DFT results

Within r2SCAN+D4, BiS3Sc (space group #11) is found to have a κ_lat along the highest-conductivity axis (T = 300 K, r2SCAN+rVV10) of 6.8 W m-1 K-1. The (11-21) facet of InPtSc (space group #189) was studied in DFT (r2SCAN), where its γ_surf equals 1.24 J m-2. Within the Boltzmann equation for a metal (r2SCAN, scaled by Ziman's formula, with PBEsol's spin-orbit correction), BeCu4Lu (space group #160) is found to have a ρ_ph(77 K) from Ziman's formula (r2SCAN, with any SOC correction) of 2.12 micro-ohm cm. Within r2SCAN+U, F6GaV (space group #148) (remark: the magnetic order is undecided) is found to have a maximum magnetic moment on an individual atom of 1.55 μB, a net magnetization of 0.24 T and a lowest energy among non-FM spin configurations, referenced to FM of 0.0 meV per magnetic atom. Al3La4O10 (space group #139) was studied in DFT (r2SCAN), where its width of the transparency window above the lowest plasmon equals 0.08 eV, its photon-energy span of the hyperbolic band equals 0.34 eV, its C* equals 6, its CIE 1976 lightness (L*) equals 39, its a* equals 1 and its CIE 1976 colour parameter b* equals -5. Within r2SCAN+rVV10, foordite Nb2O6Sn is found to have a formation energy of -2.64 eV atom⁻¹. SiC4N4H10 (space group #15) was studied in DFT (r2SCAN), where its magnetic moment per atom equals 0.00 μB/atom. 2H β-GaSe was studied in AMSET without the carriers' screening of phonons (r2SCAN's bands fitted to HSE06's, with spin-orbit coupling), where its polar optical phonon (POP) fraction of intrinsic electron scattering at 600 K equals 92 %, its n-type power factor anisotropy at 600 K (AMSET, best-axis peak over worst-axis value at the same doping) equals 2.4, its maximum n-type power factor along the best axis at 600 K (AMSET) equals 41.1 μW/(cm K²), its σ (AMSET, n_e = 10¹⁹ cm⁻³, T = 600 K) equals 121 S/cm and its μ_n from AMSET at 600 K and 10¹⁹ electrons/cm³ equals 75 cm2/V·s. MoNbS4 (space group #187) was studied in DFT (r2SCAN), where its reflectivity difference ΔR between polarisations at λ = 633 nm equals 11 points. Ca3CdS4 (space group P-43m) was studied in DFT (r2SCAN), where its ρ_calc equals 2.53 g/cc, its energy relative to competing phases equals 259 meV/atom and its atomization energy per atom equals 4.18 eV atom⁻¹. Ag2Sr3 (space group #148) was studied in r2SCAN+rVV10, where its modulus of elasticity in shear equals 11 GPa and its Young modulus equals 28 GPa. AgAsGe (space group #5) was studied in hybrid DFT (HSE06), where its calculated bandgap energy equals 0.00 eV. Cu10MgSr (space group #47) was studied in r2SCAN, from the optical spectrum, where its ħω_p (Drude) equals 5.52 eV. Within vdW-DF-cx, TbAl2Si2 (space group P-3m1) (remark: 4f levels left out) is found to have a calculated bandgap energy of 0.00 eV. Co2CuS4 (space group #227) was studied in DFT (r2SCAN), where its transport spin polarisation P_t (negative for minority spin) equals 0.00 %, its minimum plasma frequency over all directions equals 2.52 eV, its maximum directional plasma frequency ω_p,max equals 2.52 eV, its resistivity × mean free path (ρλ) equals 20.2 10⁻¹⁶ Ω m², its ρλ figure of merit along the optimum axis equals 20.2 10⁻¹⁶ Ω m² and its resistivity times electron mean free path along the axis where the product is largest equals 20.2 10⁻¹⁶ Ω m². Hg2TeO4 (space group C2/c) was studied in r2SCAN+rVV10, where its formation energy equals -0.77 eV atom⁻¹.